We ran r²SCAN on the (110) surface of MgYCu2 (space group Fm-3m) (9.3 Å film) and found that its average nearest-neighbor distance is 2.697 Å, its film thickness measured between the outermost atomic centers is 7.556 Å and its shortest interatomic distance is 2.661 Å.

We ran HSE06 on the (11-20) surface of GaAl2BP4 (space group P3m1, No. 156) (3.7 Å thin film) and found that its average nearest-neighbor distance is 2.130 Å, its film thickness measured between the outermost atomic centers is 2.452 Å and its shortest interatomic distance is 1.866 Å.

When the (1 0 1) surface of PdNi4 (space group I4/mmm, No. 139) (10.1 Å thin film) is calculated with PBEsol, the average nearest-neighbor distance is 2.416 Å, the film thickness measured between the outermost atomic centers is 9.142 Å and the shortest interatomic distance is 2.358 Å.

We ran r²SCAN on the (110) surface of Nb5Mo4Co (space group P4/mmm) (9.0 Å film) and found that its average nearest-neighbor distance is 2.672 Å, its film thickness measured between the outermost atomic centers is 6.749 Å and its shortest interatomic distance is 2.506 Å.

We ran r²SCAN on the (100) surface of TaRuRhGa (space group I-4m2) (4.1 Å film) and found that its average nearest-neighbor distance is 2.582 Å, its film thickness measured between the outermost atomic centers is 2.379 Å and its shortest interatomic distance is 2.539 Å.

When the (0 0 1) surface of Au3Cu (space group Pmmn, No. 59) (9.8 Å thin film) is calculated with r²SCAN, the average nearest-neighbor distance is 2.765 Å, the film thickness measured between the outermost atomic centers is 7.904 Å and the shortest interatomic distance is 2.756 Å.

When the (0 1 0) surface of Ga2Al2PSb3 (space group Cm, No. 8) (8.4 Å thin film) is calculated with HSE06, the average nearest-neighbor distance is 2.501 Å, the film thickness measured between the outermost atomic centers is 7.203 Å and the shortest interatomic distance is 2.338 Å.

We ran r²SCAN on the (1 0 0) surface of Ca2MgRh2 (space group P4/mbm, No. 127) (13.9 Å thin film) and found that its average nearest-neighbor distance is 2.720 Å, its film thickness measured between the outermost atomic centers is 13.08 Å and its shortest interatomic distance is 2.518 Å.

When the (1 0 0) surface of Fe4ZnGa (space group C2/m, No. 12) (10.5 Å thin film) is calculated with PBEsol, the average nearest-neighbor distance is 2.379 Å, the film thickness measured between the outermost atomic centers is 8.935 Å and the shortest interatomic distance is 2.296 Å.

We ran r²SCAN on the (1 0 0) surface of Pt2Ag5 (space group C2/m, No. 12) (8.9 Å thin film) and found that its average nearest-neighbor distance is 2.749 Å, its film thickness measured between the outermost atomic centers is 7.920 Å and its shortest interatomic distance is 2.686 Å.

We ran PBEsol on a (100) film of Sr2Pd2Ga (about 10 Å thick (on the ordered crystal's own axes), with Eu for the outermost Sr) and found that its average nearest-neighbor distance is 2.710 Å, its geometric thickness (center to center of the outermost atoms) is 7.965 Å and its distance from a substituted site to the nearest host atom in the film is 3.026 Å.

We ran r²SCAN on the (11-20) surface of BaSbAsO6 (space group P312, No. 149) (10.3 Å thin film) and found that its average nearest-neighbor distance is 1.921 Å, its film thickness measured between the outermost atomic centers is 9.847 Å and its shortest interatomic distance is 1.648 Å.